First-principles data

When Ca(OH)I·4H2O in P-1 is calculated with r2SCAN+rVV10, the average net Bader charge per Ca atom is 1.67 e, the average net Bader charge per O atom is -1.29 e, the average net Bader charge per H atom is 0.61 e and the average net Bader charge per I atom is -0.71 e. We ran r²SCAN on VCrCoIr in Pmmm and found that its average net Bader charge per V atom is 1.12 e, its average net Bader charge per Cr atom is 0.74 e, its average net Bader charge per Co atom is -0.32 e and its average net Bader charge per Ir atom is -1.55 e. We ran r2SCAN+rVV10 on SbCl3F2 in I-4 and found that its theoretical smallest direct gap is 2.51 eV and its theoretical Eg^SOC is 2.44 eV. When HfGe in P6_3/mmc is calculated with r²SCAN, the mean atoms-in-molecules (AIM) basin volume for Hf is 15.3 Å³ and the mean atoms-in-molecules (AIM) basin volume for Ge is 24.0 Å³. We ran r²SCAN on Sr2AuGa2 in C2/m and found that its dNN(Ga–Ga) is 2.45 Å, its Au–Ga nearest-neighbor distance is 2.65 Å and its Sr–Ga nearest-neighbor distance is 3.23 Å. When the Mössbauer signal from 57Fe nuclei in Y2FeRh2Ir2B4 in Fmmm is calculated with r²SCAN, the isomeric shift of Fe referred to alpha iron is 0.02 mm/s, the quadrupole splitting ΔEQ of Fe is -0.45 mm/s, the principal EFG component Vzz at the Fe site is -2.52 ×10²¹ V/m² and the electric field gradient asymmetry η at the iron nucleus is 0.69. We ran r²SCAN on Hf9W4Fe in P63/mmc and found that its Hf–Fe nearest-neighbor distance is 2.56 Å, its dNN(W–W) is 2.69 Å and its Hf–W nearest-neighbor distance is 2.90 Å. We ran r²SCAN on Ti4AlC2Bi in P-6m2 and found that its principal EFG component Vzz at the Al site is -4.97 ×10²¹ V/m², its electric field gradient asymmetry η at the aluminum nucleus is 0.00, its size of the Al NMR quadrupolar coupling CQ is 17.6 MHz, its Al NQR frequency ν_NQR (highest line) is 5.29 MHz, its principal EFG component Vzz at the C site is 0.24 ×10²¹ V/m² and its electric field gradient asymmetry η at the carbon nucleus is 0.00. We ran r²SCAN on Sc4Pt3In in P4/mmm and found that its formation enthalpy is -1.08 eV per atom. We ran r2SCAN+U+rVV10 on NaTl2MoCl6 in R-3m and found that its formation enthalpy is -1.42 eV per atom. When SrAt2 in P-3m1 is calculated with r2SCAN+rVV10, the Sr–At nearest-neighbor distance is 3.37 Å. We ran r2SCAN+rVV10 on Rb3H2I in P-3m1 and found that its mean atoms-in-molecules (AIM) basin volume for Rb is 32.1 Å³, its mean atoms-in-molecules (AIM) basin volume for H is 23.9 Å³ and its mean atoms-in-molecules (AIM) basin volume for I is 56.6 Å³.